First-principles data

Compound & Case & Method & Remark & Solute segregation energy, referenced to a substitutional site in bulk Cu (negative values favour segregation) [eV] \\
\hline
Hf at the Σ11 (113)[1-10] symmetric tilt grain boundary in fcc Cu & substituting on the most compressed Cu site, one solute atom per 0.85 nm² & r2SCAN & this method missed its lab check & 0.00 \\